Computed values

Task: estimate the r2SCAN on HSE06 geometries result for a complex of nitrogen on the oxygen site and silicon on the indium site (N_O–Si_In) in bixbyite In2O3 (charge +1, spin 1/2, on the In site with 6 O at a mean 2.19 Å, about C1 symmetry, nucleus: N with 3 In at 2.08 to 2.14 Å, part of the defect and with the most spin) (remark: this charge is never the stable one; in a test radical the isotropic part was over 25% off the all-electron value).
Answer: ¹⁴N Fermi contact hyperfine constant 58.7 MHz and ¹⁴N anisotropic hyperfine constant b (A∥ = a + 2b) 40.4 MHz

Q: What does r2SCAN ΔSCF on HSE06 geometries give for the mean line of the regular Si atoms inside the amorphous SiO2 in a stack of SiO2 on (1-100) GaN (remark: one small model of the interface)?
A: The E_VBM(GaN) − ECL(Si 2p), calibrated to one measured line is 101.19 eV.